Simulation summary

Formula  Space group  Case  Method  Atomic volume [Å^3/atom]
Mo1 Si8 W3  C2/m  at p = 10 GPa  GGA-PBE  13.1
TaW4N5  P-6m2  -  GGA-PBEsol  10.2